crystal; space group; case; method; remark; result
monoclinic hafnium oxide; P2₁/c, No. 14; Pd-for-Hf substitution, charge 0, atom: O with 3 Hf at 2.06 to 2.11 Å, 2.8 Å from the defect; PBEsol ΔSCF on r2SCAN geometries; such values missed their lab check; "core-level O 1s binding-energy shift (relative to the same site in the perfect crystal) -0.70 eV; core-level O 1s binding-energy shift (relative to the mean over O's sites in the perfect crystal) -0.46 eV"
breakup of free GeCl₂(OH₂)⁺ into the H₂O⁺ fragment ion and its neutral partner GeCl₂; -; -; ωB97M-V//ωB97X-D3(BJ); not checked against measurements; dissociation energy at 0 K 3.90 eV
gas-phase abstraction Ni(tmeda)Cl2 + H → Ni(CH3N(CH3)CH2CHN(CH3)CH3)Cl2 + H2; -; tmeda: tetramethylethylenediamine; r2SCAN-D4//ωB97X-D3(BJ); "the same calculation in ωB97M-V missed its lab check on transition metals' reaction enthalpies; spin-contaminated"; reaction enthalpy at 298 K -101.1 kJ/mol
an isolated pair of neutral Si and Ir atoms; -; lowest electronic state found, spin-unrestricted; scalar-relativistic r2SCAN; -; "expectation value of S² (0.25 Å apart) 0.76; expectation value of S² (0.3 Å apart) 3.75; expectation value of S² (0.35 Å apart) 3.75; expectation value of S² (0.4 Å apart) 0.76; expectation value of S² (0.45 Å apart) 0.76; expectation value of S² (0.5 Å apart) 0.76"
wurtzite Al₀.₈₃Sc₀.₁₇N with charge-compensating vacancies on 4.17% of cation sites and 4.17% of N sites; -; fully relaxed Al₃₈Sc₈N₄₆ supercell, one special quasi-random structure; GGA-PBEsol; -; "static permittivity perpendicular to c (at fixed strain) 9.41; static permittivity along c (at fixed strain) 13.62"
gaseous Ge(SMe)4; -; name: tetrakis(methanethiolato)germane; ωB97M-V without VV10//ωB97X-D3(BJ); not checked against measurements; mean static electronic polarizability 24.9 Å³
β-gallium oxide; -; vacant Ga site adjacent to a B-for-Ga substitution, in the lowest-lying minimum on its diffusion path; GGA-PBEsol; "a rival form or path lies close; not checked against measurements"; "relaxation volume (charge -3, Fermi level at the valence band top) 1.1 Å³; relaxation volume (charge -3, Fermi level at the conduction band bottom) -20.8 Å³"
gas-phase DEA channel AsO₂(OH) + e⁻ → AsO₂ + OH⁻; -; -; B2GP-PLYP-D3(BJ)//ωB97X-D3(BJ); not checked against measurements; thermochemical threshold energy at 0 K 1.39 eV
InGaZnO4 (R3m) with Ta on 11.1% of the In sites (1.4×10²¹ cm⁻³); -; crystal with Ga and Zn in separate layers, periodic array of neutral dopants, at the undoped r2SCAN lattice, site symmetry m; r2SCAN meta-GGA; "not checked against measurements; the cell's shape limits the site symmetry"; "mean nearest-neighbor distance of Ta 2.023 Å; shortest nearest-neighbor distance of Ta 1.999 Å; longest nearest-neighbor distance of Ta 2.052 Å; displacement of Ta from the lattice site 0.04 Å; mean nearest-neighbor distance of the replaced atom in the undoped host 2.188 Å"
vanadium-doped 2H-MoSe₂ (P63/mmc) at a doping concentration of 2.0×10²¹ cm⁻³ (12.5% of Mo sites); -; bulk layered compound, periodic impurities in the neutral charge state, lattice vectors from r2SCAN+rVV10 before doping, SOC off; r2SCAN on r2SCAN+rVV10 geometries; "not checked against measurements; one dopant per cell can't show mixed charge states"; number of free holes per dopant 1
OH⁻-induced Si–O bond breaking in the oxidized-SiGe model compound SiF₃-OGe(OH)₃ in water; -; associative attack at 1 molar etchant, with 3 more water molecules included explicitly; PBE0-D3(BJ)/SMD//B3LYP-D4; "this method missed its lab check; the vibrations don't confirm a saddle"; Gibbs energy of the fourth transition state relative to the separated reactants (Si-O breaks, 25 °C) -9.5 kJ/mol
substrate-free film of 10 cation layers cut parallel to (112̄0) from a wurtzite-type ZnO crystal (P63mc); -; surface loading of 3 HF for every 29 Å² of each face; r2SCAN+rVV10; not checked against measurements; "change from the bulk in the spacing between cation layers 1 and 2 (counted from the surface, mean of both faces) 11.8 %; change from the bulk in the spacing between cation layers 2 and 3 (counted from the surface, mean of both faces) -3.5 %; change from the bulk in the spacing between cation layers 3 and 4 (counted from the surface, mean of both faces) 2.0 %; change from the bulk in the spacing between cation layers 4 and 5 (counted from the surface, mean of both faces) -1.2 %; change from the bulk in the spacing between cation layers 5 and 6 (counted from the surface, mean of both faces) 1.0 %"
wurtzite-structure Al₀.₇₅Sc₀.₂₅N with 2.08% of its cation sites occupied by Y; -; cell relaxed to zero stress, single Al₃₅Sc₁₂YN₄₈ SQS, lowest-energy polarization inversion path found with no imposed uniformity, 48 f.u.; r2SCAN meta-GGA; not checked against measurements; switching barrier 71.6 meV per formula unit
one Pb atom on free-standing pristine monolayer 1T-HfS2; -; -; RPBE on r2SCAN+rVV10 geometries; "not checked against measurements; may not be converged; assumes that the spin changes freely"; barrier to pass through the sheet from where it lands 4.81 eV
two H trapped at one O vacancy in amorphous In–Ga–Zn–O with an In:Ga:Zn cation ratio of 4:1:1; -; -; r2SCAN meta-GGA; "a learned potential made the glass; not checked against measurements"; standard deviation over sites of the reaction energy per H of filling the vacancy from H2 gas (charge +2 when empty and 0 when filled, Fermi level at the conduction band minimum) 0.35 eV
wurtzite-structure BeO with 16.7% of its cation sites occupied by Mg; -; fully relaxed Be₄₀Mg₈O₄₈ supercell, one special quasi-random structure; DFT-LDA; not checked against measurements; "static permittivity perpendicular to c (at fixed strain) 7.09; static permittivity along c (at fixed strain) 8.27; optical permittivity perpendicular to c 3.09; optical permittivity along c 3.15"
regular zinc-oxygen bond near the interface of amorphous Al₂O₃ on amorphous InGaZn₄O₇; -; 0.1 Å into the amorphous InGaZn4O7 from interface 2, total charge 0, reaction: Zn-O + H2 → Zn-H + H-O; HSE06 hybrid DFT; "one path at one site in one model; not checked against measurements"; "energy of the initial state relative to the neutral site alone and H2 in the gas 0.73 eV; energy of the transition state relative to the neutral site alone and H2 in the gas 1.65 eV; energy of the final state relative to the neutral site alone and H2 in the gas 0.52 eV"
gaseous GaMe3(NH3); -; name: amminetrimethylgallium; B2GP-PLYP-D3(BJ)//ωB97X-D3(BJ); "not checked against measurements; the ion is at best metastable; a dipole-bound anion wouldn't show in this basis"; adiabatic electron affinity (the anion is in loosely held pieces) -0.70 eV
glassy phosphosilicate network of composition Si₃₂P₄O₇₄ with 0.125 P atoms per Si; -; reaction P-O + H2 → P-H + H-O of one molecule with one P-O bond, at one P–O–Si linkage of 147° chosen for a low-energy product, scissile bond 1.58 Å, 4 O around the attacked P, 1 P and 1 Si around the leaving O; PBE0-D3(BJ) on r2SCAN+rVV10 geometries; "barely checked against measurements; the glass is a bond-switching model; probably about 0.2 eV too low, to judge by coupled cluster on molecules; the highest of 2 saddles; the H passes by way of another atom; a higher saddle may lie on the way"; "transition-state energy (relative to the free gas and the empty glass) 2.08 eV; activation barrier (from the molecule's lowest state beside the bond) 2.14 eV"
a 5-layer stack of BN in Ab Bc Cb Bc Ca stacking; -; sites lettered from the bottom, anions in capitals; r2SCAN+rVV10; not checked against measurements; "mean electrostatic potential at layer 5's atoms minus layer 4's (from the bottom) 90.9 mV; electron transfer upward from layer 4 to layer 5 -2.96 ×10¹² cm⁻²"
amorphous SiO₂ surface bearing 4.1 OH groups per nm²; -; reaction O-H* + Si2Cl6 → O-SiCl3* + SiHCl3, 1.45 nm² supercell; rev-vdW-DF2//r2SCAN+rVV10; "r2SCAN+rVV10 missed its lab check on barriers; a lower path may exist; one patch of a glass that a learned potential made; the slab has a lower form"; "activation barrier (from the adsorbed state) 1.63 eV; transition-state energy (relative to the separated reactants) 0.93 eV"
Gd-doped m-Hf₀.₅Zr₀.₅O₂ (P21/c), 12.5 cat% Gd, with 3.12% compensating O vacancies; -; on a (111) polar-phase template at +2% epitaxial strain, in its own energetically favored orientation, one Hf₁₄Zr₁₄Gd₄O₆₂ quasirandom configuration; r2SCAN+rVV10; not checked against measurements; "mean static permittivity (at fixed strain) 19.4; static permittivity normal to the film (at fixed strain, with its long axis at about 55° to the film's normal, its twofold axis at about 55° to the film's normal and the normal within its obtuse angle) 19.8; mean optical permittivity 4.73; lowest principal static permittivity (at fixed strain) 17.1; middle principal static permittivity (at fixed strain) 20.0; highest principal static permittivity (at fixed strain) 21.2"
wurtzite-structure GaN with 16.7% of its cation sites occupied by B; -; (0001) film, in-plane biaxial strain -2%, a single quasi-random Ga₄₀B₈N₄₈ configuration, best (lowest) unconstrained path found for reversing P in 48 f.u.; r2SCAN+rVV10; -; "volume per cation site (at the transition state) 20.57 Å³; c/a ratio (at the transition state) 1.744; calculated band gap (at the transition state) 2.83 eV"
Ru(0001) (clean surface); -; "HfI4 adsorbed on a full inhibitor layer of butanal (bound by butanal → C4H7O* + ½ H2; 3.8 per nm²), less one molecule per cell,, 1.57 nm² supercell, gas pressure 10 Pa"; transition-state theory on rev-vdW-DF2//r2SCAN+rVV10; "not checked against measurements; with estimated vibrations"; log10 of the equilibrium fractional coverage by the intact molecule, ignoring reactions (250 °C) 0.0
amorphous In-Ga-Zn oxide (In:Ga:Zn = 1:1:4); -; "Zn atom (bonded to 4 O; 3.99 Å from the defect) at interstitial H (charge -1; as H on metal; nearest metals Zn at 1.6 Å, Zn at 1.9 Å, Zn at 2.6 Å, Zn at 2.8 Å and Zn at 2.9 Å)"; r2SCAN meta-GGA; "such values missed their lab check; a learned potential made the glass; usually not the lowest form at this charge; includes a lasting rearrangement of the glass"; "quadrupole coupling C_Q of ⁶⁷Zn -19.4 MHz; field-gradient asymmetry η 0.74"
bare Cu(111); -; N,N-dimethylaniline adsorbed, 0.88 nm² cell; r2SCAN+rVV10; -; "change in the cell's dipole moment on adsorption (positive if its positive end points outward) 0.68 e Å; change in work function on adsorption -1.37 eV; zero-point correction to the adsorption energy -0.01 eV; harmonic entropy of adsorption (250 °C, 1 bar) -176 J/(mol K)"
Co cluster of 3 atoms on the Si(111) surface, each top Si site bearing a single CH₃; -; most stable configuration found, no reaction with the surface; rev-vdW-DF2; "the same calculation in r2SCAN+rVV10 missed its lab check; an atom lies within the surface; may include a change of the surface itself; includes the cost of raising sunken adatoms to the surface; the flat form isn't level"; "binding energy per atom against isolated adatoms (positive if bound) 0.14 eV; energy to detach one atom as an isolated adatom -0.07 eV"
gas-phase protolysis Rh(Me-amd)(CO)2 + HCOOH → Rh(HCOO)(CO)2 + HMe-amd; -; HMe-amd: N,N'-dimethylacetamidine, Me-amd: N,N'-dimethylacetamidinate; ωB97X-D3(BJ); -; "Rh-O distance (new bond in the first product) 2.11 Å; Rh-O Mayer bond order (new bond in the first product) 0.84; Hirshfeld charge on the Rh in the first product 0.28 e; H-N distance (new bond in the second product) 1.00 Å; H-N Mayer bond order (new bond in the second product) 0.97"
O vacancy near the interface of monoclinic-phase HfO₂(001) on an amorphous SiO₂ layer; -; 0.6 Å into the amorphous SiO2 from interface 1, total charge 0, reaction: the O vacancy + H2 → 2 H on its cations; r2SCAN+rVV10 + transition-state theory with a kT/h prefactor; "one path at one site in one model; a lower spin state wasn't relaxed; not checked against measurements"; "log10 of the zero-point-corrected forward rate per second (at 125 °C) 8.3; log10 of the zero-point-corrected forward rate per second (at 400 °C) 10.4; log10 of the zero-point-corrected reverse rate per second (at 125 °C) -9.4; log10 of the zero-point-corrected reverse rate per second (at 400 °C) 0.0"
amorphous InGaZnO4; -; "Zn atom (bonded to 4 O; 3.75 Å from the defect) at an O vacancy holding one H (charge +1; as H on metal; the missing O was bonded to 1 In, 1 Ga and 1 Zn; nearest metals Ga at 1.7 Å, Zn at 2.1 Å, In at 2.3 Å, Zn at 2.8 Å and Zn at 3.0 Å)"; HSE06 on r2SCAN geometries; "such values missed their lab check; a learned potential made the glass"; quadrupole coupling C_Q of ⁶⁷Zn 12.9 MHz
one substitutional nickel atom on the molybdenum sublattice 2.3 Å beneath the Mo/Si-terminated (110) facet of tetragonal-phase MoSi₂; -; -; BEEF-vdW on rescaled rev-vdW-DF2 geometries; the same calculation in rev-vdW-DF2 missed its lab check on pure metals; "substitution energy (Ni taken from ferromagnetic solid Ni, Mo returned to solid Mo) 1.96 eV; segregation energy (from the like site 4.6 Å deep, negative if this site is favored) -0.20 eV"
β-silicon nitride; -; C interstitial, charge +4, atom: N with 1 C at 1.38 Å and 3 Si at 1.91 to 1.95 Å, 1.4 Å from the defect; PBEsol ΔSCF on r2SCAN geometries; "such values missed their lab check; less sure, as charge may have moved towards the hole"; "core-level N 1s binding-energy shift (relative to the same site in the perfect crystal) 4.60 eV; core-level N 1s binding-energy shift (relative to the mean over N's sites in the perfect crystal) 4.31 eV"